Simulation summary

Boltzmann equation in r²SCAN+rVV10 run on SiTe2 in C2/c, no. 15 finished: relative coherence contribution to the lattice thermal conductivity at 300 K (BTE, r2SCAN) = 11.21 %, κL anisotropy (max/min) at 300 K from the r²SCAN phonon BTE = 1.44, r2SCAN BTE phonon thermal conductivity κph in the direction of poorest heat conduction at 300 K = 0.92 W/(m·K), mean relative phonon linewidth at 300 K (BTE, r2SCAN) = 1.56 %, κl,avg (300 K, phonon BTE, r2SCAN) = 1.06 W/(m·K)